Calculated properties

- an isolated pair of neutral B and Sn atoms, lowest electronic state found: scalar-relativistic r2SCAN highest occupied molecular orbital energy at a separation of 0.4 Å -6.93 eV, highest occupied molecular orbital energy at a separation of 0.45 Å -6.72 eV, highest occupied molecular orbital energy at a separation of 0.5 Å -5.99 eV, highest occupied molecular orbital energy at a separation of 0.6 Å -5.92 eV, highest occupied molecular orbital energy at a separation of 0.7 Å -6.14 eV, highest occupied molecular orbital energy at a separation of 0.8 Å -6.38 eV
- Cl_O in amorphous In-Ga-Zn-O (In:Ga:Zn = 3:1:1), fourfold O site in the pristine host, with Ga at 1.87 Å and In at 2.18, 2.25 and 2.30 Å: DD-PBE0 (remark: a learned potential made the glass; not checked against measurements; one site in one model) energy of reaction of ½Cl<sub>2</sub> with the oxygen vacancy of charge 0 to give a filled site of charge +1 (Fermi level at the bottom of the conduction band, negative if energetically favourable) -0.84 eV, energy of reaction of ½Cl<sub>2</sub> with the oxygen vacancy of charge +2 to give a filled site of charge +1 (Fermi level at the bottom of the conduction band, negative if energetically favourable) -1.71 eV
- the reaction Ru(C2H5)(CO)2* → Ru(CO)2* + C2H5* on Ru(0001): harmonic transition-state theory on rev-vdW-DF2 (remark: this method missed its lab check on barriers) log10 of the forward rate coefficient in s⁻¹ at 200 °C 4.2, log10 of the forward rate coefficient in s⁻¹ at 300 °C 5.8, log10 of the forward rate coefficient in s⁻¹ at 400 °C 7.0, log10 of the backward rate constant in site⁻¹ s⁻¹ at 300 °C and unit coverages 6.0
- Si<sub>3</sub>N<sub>4</sub>, N knock-on, one simulation in a 182-atom β-Si<sub>3</sub>N<sub>4</sub> cell at 0 K, 56.3 eV transferred to an atom outside the threefold axes with 3 bonds to Si, momentum directed along [-0.03 -0.1 0.13 1], 60° from the direction of a bonded neighbour, Si atom at forward distance 3.4 Å and lateral offset 0.3 Å: r2SCAN molecular dynamics potential energy increase ΔU with respect to the ideal lattice after 2.43 fs 4.40 eV, potential energy increase ΔU with respect to the ideal lattice after 3.67 fs 7.31 eV, potential energy increase ΔU with respect to the ideal lattice after 5.37 fs 11.43 eV, potential energy increase ΔU with respect to the ideal lattice after 7.62 fs 16.69 eV, potential energy increase ΔU with respect to the ideal lattice after 11.89 fs 26.51 eV, potential energy increase ΔU with respect to the ideal lattice after 17.38 fs 21.30 eV
- dissociative electron attachment to gas-phase SnFCl<sub>2</sub> yielding F⁻ and SnCl<sub>2</sub>: ωB97M-V//ωB97X-D3(BJ) (remark: not checked against measurements) thermochemical threshold at 0 K -0.46 eV
- non-crystalline In-Zn oxide of metal composition In:Zn = 1:2, In atom (bonded to 5 O; 3.07 Å from the defect) at interstitial H (charge -1; as a hydroxyl; nearest metals Zn at 2.4 Å, In at 2.4 Å, In at 2.8 Å, Zn at 3.0 Å and In at 3.0 Å): r2SCAN meta-GGA (remark: not checked against measurements; a learned potential made the glass; it may ionize in a larger cell; metals trap two of the electrons, and in HSE06 such forms are almost never as stable as charge +1; without the cell's charged background, about 0.2 eV higher per unit of positive charge; with the core hole its sign may differ) In 1s binding energy shift in the initial-state approximation, relative to the In mean in the pristine film 0.12 eV, In 1s binding energy shift in the initial-state approximation, relative to the same atom without the defect -0.03 eV
- gaseous Zr(NMe2)2(OH)⁻, singlet, anion of: bis(dimethylamido)(hydroxo)zirconium: B2GP-PLYP-D3(BJ)//ωB97X-D3(BJ) S–T gap E<sub>triplet</sub> − E<sub>singlet</sub> (without ZPVE) 0.69 eV
- wurtzite AlN with Zn on 4.17% of the cation sites and Ta on 2.08% of the cation sites, stress-free, one quasi-random Al45Zn2TaN48 cell: HSE06 hybrid DFT (remark: the same calculation in r2SCAN+rVV10 missed its lab check) piezoelectric coupling coefficient k<sub>t</sub>^2 7.5 %
- amorphous phase of InGaZnO<sub>4</sub> (3 K/ps quench), H atom (of a hydroxyl; nearest O at 0.999 and 1.60 Å; its O has Zn at 1.93 Å (which has 4 O), Zn at 2.04 Å (4 O), In at 2.23 Å (6 O)) at interstitial H (charge -1; as a hydroxyl; nearest metals Ga at 2.3 Å, Zn at 2.5 Å, Zn at 2.6 Å, In at 3.0 Å and Zn at 3.1 Å): LAK on r2SCAN geometries (remark: such values missed their lab check, which had only other elements; a learned potential made the glass; it may ionize in a larger cell; metals trap two of the electrons, and in HSE06 such forms are almost never as stable as charge +1) ²H quadrupole coupling C_Q (eQV_zz/h) 0.186 MHz, asymmetry parameter of the nuclear quadrupole interaction 0.09
- S_Si in MoSi<sub>2</sub>(112) (tetragonal phase, Si termination, depth 4.4 Å): rev-vdW-DF2 height of S relative to the top atomic plane of the clean surface -4.38 Å, off-centre displacement of the sulfur atom 0.05 Å, shortest S–Mo distance 2.48 Å, shortest S–Si distance 2.65 Å, Bader charge on S -0.81 e, largest host-lattice atomic displacement u<sub>max</sub> 0.22 Å
- gas-phase reaction Hf(NMe2)(OiPr)3 → Hf(OiPr)3 + NMe2: a collision-limit estimate on r2SCAN-D4//PBE0-D3(BJ) (remark: not checked against measurements) log10 of the upper-bound first-order rate constant (s⁻¹) in the high-pressure limit at 200 °C -18.3, log10 of the upper-bound first-order rate constant (s⁻¹) in the high-pressure limit at 300 °C -11.5, log10 of the upper-bound first-order rate constant (s⁻¹) in the high-pressure limit at 400 °C -6.8
- hexagonal SiC (P6<sub>3</sub>mc, hexagonal), 90° Shockley partial dislocation on the basal plane, 4H polytype, Burgers vector 1/3⟨1-100⟩, line along ⟨11-20⟩, glide plane (0001), core structure: glide set, with the double-period reconstruction, dipole array with cores 19 Å apart: r2SCAN meta-GGA (remark: not checked against measurements) min. bond angle (C core) 92 deg, max. bond angle, C dislocation core 136 deg, minimum relative change in atomic Voronoi volume at the C core, relative to bulk -7.0 %, upper limit of the per-atom Voronoi volume change with respect to the perfect crystal, C core 7.7 %
- hafnon (HfSiO<sub>4</sub>), V<sub>Si</sub>, charge -3, spin 1/2, about Cs symmetry, nucleus: Si with 4 O at 1.62 to 1.63 Å, 3.73 Å from the atom with the most spin: r2SCAN on HSE06 geometries (remark: this charge is never the stable one; the isotropic part lacks core polarization) ²⁹Si isotropic hyperfine coupling constant -28.0 MHz, ²⁹Si dipolar hyperfine coupling T (A∥ = a<sub>iso</sub> + 2T) -2.96 MHz
- gaseous CNMe, name: methyl isocyanide: ωB97M-V//ωB97X-D3(BJ) (remark: not checked against measurements; the ion is at best metastable; a dipole-bound anion wouldn't show in this basis) adiabatic electron affinity for forming the anion as weakly bound fragments -0.23 eV
- ionizing electron–Mn(OH)<sub>2</sub> collision in the gas phase that yields the Mn(OH) cation, a neutral OH fragment and 2 free electrons: PBE0-D3(BJ)//ωB97X-D3(BJ) (remark: not checked against measurements) thermochemical threshold at 0 K 11.72 eV
- zinc-blende ZnSe (F-43m), Mg on Zn's site, neutral: r2SCAN meta-GGA distance of the magnesium atom from its nominal lattice position 0.00 Å
- intrinsic stacking fault (ISF) on (111) in random fcc Cu<sub>0.917</sub>Ti<sub>0.083</sub>, no segregation: PBEsol on r2SCAN geometries (remark: the same calculation in r2SCAN missed its lab check) fault energy 31.0 mJ/m²
- gaseous TiMeCl2, name: dichloro(methyl)titanium: ωB97M-V//ωB97X-D3(BJ) energy of the relaxed cation relative to the cation at the neutral geometry -0.42 eV, ΔE<sub>relax</sub> (anion, neutral geometry → anion geometry) -0.42 eV
- gas-phase reaction IrI3 + NH3 → IrI2(NH2) + HI: CCSD(T)//PBE0-D3(BJ) (remark: not checked against measurements; a ground state's spin is unsure; the program warned about an electronic state) reaction enthalpy ΔH<sub>r</sub> at T = 298 K -9.0 kJ mol⁻¹
- non-crystalline Ga-Zn oxide of metal composition Ga:Zn = 5:1, O atom (bonded to 4 Ga; to 3 Ga without the defect; 2.34 Å from the defect) at interstitial H (charge -1; as H on metal; nearest metals Ga at 1.7 Å, Ga at 2.0 Å, Ga at 2.2 Å, Ga at 2.7 Å and Ga at 2.9 Å): r2SCAN meta-GGA (remark: not checked against measurements; a learned potential made the glass; usually not the lowest form at this charge; without the cell's charged background, about 0.2 eV higher per unit of positive charge; with the core hole its sign may differ) O 1s binding energy shift in the initial-state approximation, relative to the O mean in the pristine film -0.49 eV, O 1s binding energy shift in the initial-state approximation, relative to the same atom without the defect -0.28 eV
- ZrO<sub>2</sub>:Te (Pca2₁, Te on 3.12% of cation sites), fully relaxed, one Zr<sub>31</sub>TeO<sub>64</sub> SQS, uniform shift-across (SA) switching path through Pbcm, O passing through the cation planes: r2SCAN meta-GGA (remark: not checked against measurements) transition-state energy for polarization switching, relative to the initial polar state 148.3 meV per formula unit, energy of the polarization-reversed state with respect to the starting state, for a fixed dopant arrangement 0.0 meV per formula unit, P<sub>sp</sub> (half the switching charge along c) 69.4 μC/cm2
- reaction TiBr4* + SiCl3* → TiBr3* + SiBrCl3* on Si-terminated C49-TiSi2(021) (axes a < c < b): RPBE//rev-vdW-DF2 (remark: this method puts whole depositions too far uphill; the surface itself rearranges) reaction energy relative to isolated adsorbed species, without coadsorbate interactions 0.20 eV
- cubic C (Fd-3m, cubic), Cu<sub>C</sub>, charge -1, spin 1, about C2v symmetry, nucleus: C with 4 C at 1.53 to 1.55 Å, 3.93 Å from the atom with the most spin, mean of 2 alike: r2SCAN on HSE06 geometries net unpaired spin inside the atomic Voronoi polyhedron 0.030 electrons
- loss of CO from Mo(C<sub>6</sub>H<sub>6</sub>)(CO)<sub>3</sub> to give Mo(C<sub>6</sub>H<sub>6</sub>)(CO)<sub>2</sub> in the gas phase: PBE0-D3(BJ)//ωB97X-D3(BJ) (remark: not checked against measurements) dissociation energy at 0 K 2.36 eV
- HfI<sub>4</sub>···N<sub>2</sub>H<sub>4</sub> precursor complex on the gas-phase protolysis pathway to Hf(NH<sub>2</sub>NH)I<sub>3</sub> + HI, multiplicity = 1: ωB97X-D3(BJ) ΔS(298 K, 1 bar) relative to separated reactants -164.9 J/(mol K), sum of Hirshfeld charges on the atoms of the first reactant -0.39 e
- gaseous TiCp(OH)2, name: (cyclopentadienyl)dihydroxotitanium: binary-encounter-Bethe (BEB) theory on Hartree-Fock orbitals with an ωB97M-V threshold (remark: not checked against measurements; Hartree-Fock's electronic state may differ from DFT's) electron-impact total ionization cross section (TICS) at 50 eV 16.7 Å², electron-impact total ionization cross section (TICS) at 70 eV 17.8 Å², electron-impact total ionization cross section (TICS) at 100 eV 17.6 Å², electron-impact total ionization cross section (TICS) at 200 eV 14.4 Å², electron-impact total ionization cross section (TICS) at 500 eV 8.63 Å², electron-impact total ionization cross section (TICS) at 1000 eV 5.29 Å²
- HfBr<sub>4</sub>/a-SiO<sub>2</sub> (2.1 OSiMe3 nm⁻², 2.1 OH nm⁻²), molecularly adsorbed at 0.69 per nm²: r2SCAN+rVV10 (remark: distant slab atoms move, so it may depend on the cell's size; one small patch, and a learned potential made the glass; the surface is metastable, as it has a lower form) surface preparation energy (distortion to the adsorption geometry) 0.68 eV, adsorbate strain energy (distortion/interaction analysis) 1.07 eV, interaction energy between the deformed adsorbate and the deformed surface -3.15 eV, E<sub>c</sub>^nl contribution to E<sub>ads</sub> -0.67 eV, change in zero-point energy upon adsorption 0.02 eV, ω<sub>max</sub> of the adsorbate (harmonic) 242 1/cm
- the reaction MoO2I* → MoO2* + I* on Si-terminated Mo3Si(110): harmonic transition-state theory on optB88-vdW//rev-vdW-DF2 (remark: the same calculation in rev-vdW-DF2 missed its lab check on barriers; the saddle is mainly another motion than the bond's breaking) log10 of the forward rate coefficient in s⁻¹ at 200 °C 8.4, log10 of the forward rate coefficient in s⁻¹ at 300 °C 9.2, log10 of the forward rate coefficient in s⁻¹ at 400 °C 9.8, log10 of the backward rate constant in site⁻¹ s⁻¹ at 300 °C and unit coverages 8.7
- Rh(111)-supported Rh4 cluster, minimum-energy configuration found, non-reacted with the surface: GGA-PBEsol (remark: the same calculation in r2SCAN+rVV10 missed its lab check; its magnetic state differs between methods) cluster binding energy per atom vs. separated adatoms on the surface (positive = bound) 0.67 eV, detachment energy of one atom to an isolated adatom 1.01 eV, ΔE per atom relative to bulk metal 1.05 eV, cluster binding energy per atom with respect to atoms in vacuum (> 0 if bound) 5.63 eV, fragmentation energy, N → 2 + 2 atoms, both fragments adsorbed 1.31 eV
- HCl-adsorbed Si(100) (θ = 3.4 HCl/nm², clean starting surface: p(2×2), buckled dimers), removal of one surface atom as SiCl2(g), simulation cell with a 1.18 nm² cross-section parallel to the surface: r2SCAN+rVV10 (remark: not checked against measurements; an upper bound) lowest-energy removal cost among the sites examined, any ligands taken off the surface 5.72 eV
- CoAl thermal ALD recipe (dose 1: Co(Me-amd)2, dose 2: Al(CH<sub>3</sub>)<sub>2</sub>Cl, dose 3: H<sub>2</sub>, substrate: Al/Co-terminated CoAl(110)), doses: 10 Pa for 2 s then 100 Pa for 10 s then 100 Pa for 10 s, with 5 s purges, Me-amd: N,N'-dimethylacetamidinate: a mean-field microkinetic model on r2SCAN+rVV10//rev-vdW-DF2 (worse than guessing on published processes) (remark: this model missed its lab check; the model has no sink for the precursor's carbon, so any that stays limits growth; no sign that the precursor is stable; the precursor may be bound too weakly, as this method favours another spin; the slab's lower magnetic state isn't used) upper temperature limit of the ALD window (scanned from 50 to 400 °C) 400 °C
- the reaction Ti(NH)Br4* → Ti(NH)Br3* + Br* on N/Ti-terminated TiN(100): harmonic transition-state theory on r2SCAN+rVV10//rev-vdW-DF2 (remark: the same calculation in rev-vdW-DF2 missed its lab check on barriers) log10 of the forward rate coefficient in s⁻¹ at 200 °C 8.2, log10 of the forward rate coefficient in s⁻¹ at 300 °C 8.9, log10 of the forward rate coefficient in s⁻¹ at 400 °C 9.4, log10 of the backward rate constant in site⁻¹ s⁻¹ at 300 °C and unit coverages 0.2